Computed values

* baddeleyite (ZrO2), point defect Se_{O}, charge -1, spin 1/2, on the O site with 3 Zr at a mean 2.09 Å, about C1 symmetry, nucleus: Zr with 6 O at 2.14 to 2.27 Å and 1 Se at 2.49 Å, with the most spin: PBEsol on HSE06 geometries (remark: hardly checked against measurements for such a metal; the orbital term is left out, and may be large; the isotropic part lacks core polarization) axial ⁹¹Zr hyperfine coupling b (A∥ = a + 2b) 8.19 MHz